1. reaction Al(CH3CH(CH2)CH3)2(Cp)* → Al(CH3CH(CH2)CH3)(Cp)* + CH3CH(CH2)CH3* on Al/Cu-terminated η2-CuAl(001) (axes b < c < a): rev-vdW-DF2 (remark: this method missed its lab check; an adsorbate's ring lies on the surface, and has nearly left its metal) Ea from the adsorbed reactant 0.16 eV
2. ZB gallium(III) arsenide, Be-vacancy pair (Be_Ga–Vac_As), charge +2, atom: As with 1 Be at 2.21 Å and 3 Ga at 2.45 to 2.47 Å, 2.2 Å from the defect: PBEsol ΔSCF on r²SCAN geometries (remark: such values missed their lab check; one k-point can split like atoms by about 0.3 eV) As 3d BE shift vs. pristine crystal 0.25 eV
3. amorphous indium gallium oxide with an atomic In:Ga ratio of 1:2, O atom (bonded to 3 Ga; 3.73 Å from the defect) at interstitial H (charge -1; as H on metal; nearest metals Ga at 1.5 Å, In at 2.7 Å, Ga at 2.8 Å, Ga at 3.5 Å and Ga at 3.6 Å): r2SCAN (remark: such values missed their lab check; a learned potential made the glass; usually not the lowest form at this charge; includes a lasting rearrangement of the glass) NQCC C_Q for ¹⁷O 4.63 MHz, quadrupolar asymmetry 0.77
4. alpha-aluminium oxide, Hf-N pair (Hf_Al–N_O), charge -1, spin 1/2, about C1 symmetry, nucleus: Al with 6 O at 1.81 to 1.99 Å, 3.58 Å from the atom with the most spin: PBEsol on HSE06 geometries (remark: the isotropic part lacks core polarization) a_iso(²⁷Al) 41.7 MHz, axial part b of the aluminum-27 hyperfine interaction (A∥ = A_iso + 2b) 0.68 MHz
5. cubic yttrium(III) oxide, N-Si pair (N_O–Si_Y), charge +3, C1 symmetry, local vibrational mode: the 5th highest of 5, shared by the defect's Si and N: r2SCAN (remark: its lab check passed, but had no case like this) wave number within the harmonic approximation 748 cm^-1, harmonic wavenumber after ¹⁴N → ¹⁵N isotopic substitution at the defect N atom 732 cm^-1, ω_harm (defect ²⁸Si → ³⁰Si) 744 cm^-1
6. amorphous gallium zinc oxide with an atomic Ga:Zn ratio of 2:1, O atom (bonded to 1 Ga and 3 Zn; 3.98 Å from the defect) at interstitial H (charge +1; as a hydroxyl; nearest metals Zn at 2.4 Å, Ga at 2.4 Å, Ga at 2.6 Å, Zn at 2.6 Å and Ga at 2.8 Å): HSE06 on r²SCAN geometries (remark: such values missed their lab check; a learned potential made the glass; includes a lasting rearrangement of the glass) NQCC C_Q for ¹⁷O -1.45 MHz
7. Tl-doped InSb (F-43m, 4.5×10²⁰ cm⁻³, 3.12% of In sites substituted), neutral dopants in a periodic supercell, lattice constants fixed at the undoped r2SCAN+rVV10 values, without SOC: TASK on r²SCAN geometries (remark: the same calculation in HSE06 missed its lab check) computed Δ(EC − EV) on doping for the host-like band edges -0.076 eV
8. reaction Ti(CH3CH(CH3)O)4* → Ti(CH3CH(CH3)O)3(CH3C(CH3)O)* + H* on Si-terminated C54-TiSi2(111) precovered with 2.8 CH3CH(CH3)O per nm², supercell area of 1.82 nm²: rev-vdW-DF2 (remark: the surface itself rearranges; the search may have missed a lower arrangement of the layer) TS C···H distance (bond cleavage) 2.12 Å, TS imaginary mode frequency with a frozen slab (absolute value) 135 cm^-1, total net Bader charge of the adsorbed species in the TS geometry -0.35 e, zero-point energy correction to the forward activation energy -0.20 eV
9. an O vacancy near the interface of amorphous La2O3 on amorphous SiO2, 4.9 Å into the amorphous La2O3 from interface 2, at a site bonded to 4 La, Fermi level at the VBM of amorphous La2O3, against O2 molecules: r2SCAN (remark: one site in one model; the defect moves or rebonds away from this site; a lower structure may be missing; not checked against measurements) formation energy, charge state +2 -0.08 eV
10. second transition state in the aqueous cleavage of the Si-N bond of Si(OSi(OH)3)(OH)2-NHSiH3 (a cluster model of nitride with silica on it) by H2F3⁻, 3 further explicit waters, etchant at 1 mol/L, associative path; at this point: Si-N breaks: ωB97M-V/SMD//B3LYP-D4 Si(central)–N(leaving) Wiberg index 0.18, IAO partial charge of the central Si 1.95 e, q_IAO(leaving N) -0.98 e
11. a single Mo adatom on Al(111) with Pt in a quarter of its top layer: RPBE (remark: the same calculation in r2SCAN+rVV10 missed its lab check on metal adatoms; a lower site may have been missed; the adatom is metastable, as it's lower once it enters or rearranges the surface; the added element's arrangement is assumed) Ead, free-atom reference (negative for exothermic adsorption) -2.632 eV
12. β-gallia in #12, Zn-Ga pair (Zn_Ga–Ga_i), charge +2, on the Ga site with 4 O at 1.84 to 1.87 Å, atom: Ga with 4 O at 1.81 to 1.94 Å, part of the defect: r2SCAN ground-state Bader charge of Ga 1.89 e
13. Si(111) with every top Si atom bearing a single Cl, etch step H(g) → H (on the site's own Si), with the surface's Si-Si (the named bond) parted (the first reaction of H• near the Si-Si back bond of (*Si)2SiCl2; once the site has reacted with 1 Cl2), 1.15 nm² supercell: transition-state theory on HSE06-D3(BJ)//r²SCAN+rVV10 (remark: this method missed its lab check on barriers; an adsorbed atom starts beneath the surface; another bond may react more easily; includes the strain of a crowded layer; semilocal DFT tends to lower or remove radicals' barriers) log10 of the rate in s⁻¹ at which a free site reacts over the barrier with the gas at 1 Torr, 25 °C 1.9, log10 of the rate in s⁻¹ at which a free site reacts over the barrier with the gas at 1 Torr, 250 °C 3.4, log10 of the rate in s⁻¹ at which a free site reacts over the barrier with the gas at 1 Torr, 600 °C 4.2
14. amorphous In-Ga-Zn oxide (In:Ga:Zn = 2:3:1), In atom (bonded to 5 O; to 6 O without the defect; 3.02 Å from the defect) at interstitial H (charge -1; as a hydroxyl; nearest metals Zn at 2.3 Å, Zn at 2.4 Å, In at 2.6 Å, Ga at 2.6 Å and Ga at 2.7 Å): r2SCAN (remark: such values missed their lab check, which had only other elements; a learned potential made the glass; metals trap two of the electrons, and in HSE06 such forms are almost never as stable as charge +1; includes a lasting rearrangement of the glass) QCC C_Q for In-115 207 MHz, quadrupolar asymmetry 0.10
15. amorphous gallium zinc oxide with an atomic Ga:Zn ratio of 1:5, O atom (neighbours Zn at 1.93 Å (which has 3 O), Zn at 1.97 Å (4 O), Zn at 2.01 Å (4 O), Zn at 2.02 Å (4 O); 2.79 Å from the defect) at an O vacancy (charge 0; the missing O was bonded to 5 Zn; nearest metals Zn at 1.9 Å, Zn at 2.0 Å, Zn at 2.1 Å, Zn at 2.4 Å and Zn at 2.6 Å): r²SCAN ΔSCF (remark: not checked against measurements; a learned potential made the glass) ΔBE(O 1s) relative to the O mean in the defect-free film -0.02 eV
16. the gas-phase reaction Hf(CH3O)(MeCp)2(CH3) + cyclo[CH2SiH2CH2SiH2] → Hf(CH2SiH2CH2SiH2OCH3)(MeCp)2(CH3), second reactant: a molecular model of a carbosilane ring of two Si; surface modeled: a low-k organosilicate: PW6B95-D3(BJ)//ωB97X-D3(BJ) (remark: not checked against measurements) ΔH_rxn at 298 K -42.8 kJ mol⁻¹
17. HfZrO4 (hafnium zirconate) in #7, N-Sr pair (N_O–Sr_Hf), polar orthorhombic phase, Hf and Zr in alternate (001) planes, charge 0, spin 1/2, on the O site with 2 Hf and 1 Zr at a mean 2.11 Å, about C1 symmetry, nucleus: Zr with 6 O at 1.99 to 2.26 Å and 1 N at 2.19 Å, 2.19 Å from the atom with the most spin: r²SCAN on HSE06 geometries (remark: the isotropic part is numerically unsure by about 3 MHz; the isotropic part lacks core polarization; in a test radical the isotropic part was over 25% off the all-electron value) isotropic ⁹¹Zr HFCC 9.27 MHz
18. YAl3N4 in #8, Au on the Al site, ordered alloy, Wyckoff position 2a, coordinated by 4 N at an average distance of 1.96 Å: DD-RSH-CAM shortest Au–N separation, defect charge +4 2.07 Å, Δr(Au) from the lattice site, q = +4 0.68 Å, shortest Au–N separation, defect charge +3 2.08 Å, Δr(Au) from the lattice site, q = +3 0.67 Å, shortest Au–N separation, defect charge -1 2.12 Å, Δr(Au) from the lattice site, q = -1 0.65 Å
19. RuO2 (ruthenium oxide) in #136, V_O–He complex, He coordination: 3 Ru + 1 O: r2SCAN (remark: run without spin, though r2SCAN would give the crystal moments) minimum He-Ru distance 2.06 Å, minimum He-O distance 2.59 Å, distance from He to the nearest ideal O lattice site (vacant) 0.13 Å
20. C on Si's site near the interface of nitrided SiO2 on the polar faces of 4H-SiC, 0.7 Å into the 4H-SiC from interface 1, the Si face, (0001), of 4H-SiC against nitrided SiO2, at a site bonded to 3 C + 1 N: HISS (remark: one site in one model; one charge is only metastable; the same calculation in HSE06 missed its lab check) (+2/+1) charge transition level above the VBM of 4H-SiC -0.45 eV
21. wurtzite gallium(III) nitride in #186, Au on the Ga site, charge +1, spin 3/2, about C3v symmetry, nucleus: Ga with 4 N at 1.94 to 1.95 Å, 5.52 Å from the atom with the most spin, mean of 3 alike: PBEsol on HSE06 geometries ⁶⁹Ga quadrupole coupling constant 1.81 MHz, ∫(ρ↑ − ρ↓) dV over the atom's Voronoi cell -0.001 electrons
22. bare Ni(111) substrate, ordered monolayer of the amine C8H19N (R-NH2 → RNH2*, R = octyl), surface density 3.85 molecules per nm², 1 in each cell: rev-vdW-DF2 (remark: not checked against measurements; uncertain by about 0.2 μB) FM slab spin moment difference, coated minus uncoated -0.2 μB per molecule
23. gas-phase protolysis Pt(MeCp)(CH3)3 + HBr → Pt(MeCp)(CH3)2Br + CH4: r²SCAN-D4//ωB97X-D3(BJ) (remark: the same calculation in ωB97M-V missed its lab check on activation energies) 298 K enthalpy of the transition structure for elementary step 2 of 2 on the singlet PES relative to infinitely separated reactants 74.5 kJ mol⁻¹
24. bixbyite indium sesquioxide in #206, N-Zn pair (N_O–Zn_In), charge +2, spin 1, on the In site with 6 O at a mean 2.19 Å, about C1 symmetry, nucleus: O with 4 In at 2.15 to 2.24 Å, 2.98 Å from the atom with the most spin: PBEsol on HSE06 geometries a_iso(¹⁷O) -4.31 MHz, electron–nuclear dipolar coupling constant T for ¹⁷O (A∥ = A_iso + 2T) -1.92 MHz, nuclear quadrupole coupling constant of ¹⁷O -1.16 MHz, ∫(ρ↑ − ρ↓) dV over the atom's Voronoi cell 0.031 electrons
25. InGaZnO4 (indium gallium zinc oxide) in #10, W-O pair (W_In–O_i), ordered cation arrangement, at the In site with 6 O nearest neighbours, mean distance 2.19 Å, net magnetization 1 μB in charge state +2 and 0 μB in charge state +1, metastable structure in charge state +1: r2SCAN (remark: one charge is never the lowest (negative U); such values missed their lab check) ħΩ (charge +2, +2/+1 configuration coordinate) 20 meV, Franck–Condon relaxation energy in charge state +1 after a vertical transition from charge state +2 1.22 eV, Huang–Rhys factor in charge state +1, starting from the geometry of charge state +2 45, ħΩ (charge +1, +2/+1 configuration coordinate) 23 meV
26. 4H-carborundum, Os on the Si site, 4H polytype, charge +1, spin 1/2, on the quasi-cubic site of Si, about Cs symmetry, nucleus: Os with 4 C at 1.95 to 1.98 Å, part of the defect and with the most spin: DD-PBE0 on HSE06 geometries (remark: transition-metal guests' couplings missed their lab check; much of the isotropic part may be the PAW potential's error; the PAW potential made test molecules' isotropic parts too large; the orbital term is left out, and may be large; the isotropic part lacks core polarization) ¹⁸⁹Os isotropic hyperfine coupling constant -175 MHz
27. bare Ta(110), C atom (in C4F2; bonded to 2 C, and to 3 Ta of the surface) of reacted hexafluorobutadiene (split into 4 × F (on Ta) and C4F2 (on Ta)), coverage 0.81 per nm²: r²SCAN on r²SCAN+rVV10 geometries (remark: other products may be lower) ground-state Bader charge of C -0.70 e, QTAIM charge of C in the presence of the core hole, including the hole's charge -1.43 e, ΔN_Bader of the adsorbate (core-hole state minus ground state, overestimates charge transfer) 0.93
28. Hf2Si2O5N2 with an amorphous structure, reaction Si-N + HCl → Si-Cl + H-N of one molecule with one Si-N bond, one representative scissile bond of 1.72 Å making angles of 109° and 128° at N, first shells: 2 O and 2 N around the attacked Si, 3 Si around the leaving N: transition-state theory on r²SCAN+rVV10 (remark: not checked against measurements; a learned potential made the glass; other bonds change too; the search is unsure in glasses with a metal; the attacked bond doesn't fully break; no tunnelling or back reaction) log₁₀ k_eff (effective rate per bond in s⁻¹, equilibrium with 1 bar gas, 400 °C) -10.5, log₁₀ k_eff (effective rate per bond in s⁻¹, equilibrium with 1 bar gas, 900 °C) -3.8
29. amorphous indium zinc oxide with an atomic In:Zn ratio of 5:1, In atom (neighbours O at 2.13, 2.17, 2.20, 2.34 and 2.42 Å; H at 1.80 Å; nearest metal In at 3.23 Å; 1.8 Å from the defect) at an O vacancy holding two H (charge 0; as two H on metals; the missing O was bonded to 3 In; nearest metals In at 2.0 Å, In at 2.3 Å, In at 2.5 Å, Zn at 2.9 Å and In at 3.4 Å): HSE06 ΔSCF on r²SCAN geometries (remark: not checked against measurements; a learned potential made the glass) ΔBE(In 3d) relative to the In mean in the defect-free film 0.07 eV
30. surface reaction SiHCl3* → SiCl3* + H* on CoSi (100), Co/Si-terminated, carrying 1.9 EtCp per nm² beforehand, supercell area of 1.56 nm²: optB88-vdW//rev-vdW-DF2 (remark: the same calculation in rev-vdW-DF2 missed its lab check on clean surfaces' barriers; it may split as it lands) Ea from the adsorbed reactant 0.55 eV
31. F-terminated amorphous HfO2 (6.7 F nm⁻²), surface F atom (bonded to Hf; accepting an H bond from O; 1.5 Å below the adsorbate-free surface's top heavy atom) beside intact adsorbed acetic acid, coverage = 0.84/nm2: r²SCAN ΔSCF on r²SCAN+rVV10 geometries (remark: its lab check passed, but had no case like this; one small patch, and a learned potential made the glass; the surface is metastable, as it has a lower form; at best metastable, as a reacted form is lower; a bond of the surface opens) F 1s BE (vs. E_vac of the adsorbate-free surface, one-point calibration to experiment) 690.95 eV
32. bare m-ZrO2(001), etch step CF4(g) → CF3 (on 1 O and 1 Zr) + F (on 2 Zr) (CF4 breaking its C-F bond), cell area 1.07 nm²: HSE06-D3(BJ)//r²SCAN+rVV10 (remark: the surface is metastable, as it has a lower form) computed electronic band gap of the thin slab prior to the step, with surface states included 5.05 eV, slab valence band maximum (VBM) including surface states, relative to vacuum, before reaction -8.05 eV, E_LUMO − E_vac of the slab before reaction -3.00 eV, computed band gap of the thin slab at the transition state, including surface states 2.91 eV, computed energy gap Eg of the thin slab with its surface states after reaction, before product desorption 5.00 eV